Calculated properties

Task: estimate the DFT (PBEsol) result for the (010) surface of Co4SiGe3 [Cm] (3.6 Å film).
Answer: density of states N(E) averaged over approximately EF ± 0.2 eV 0.878 states/eV per atom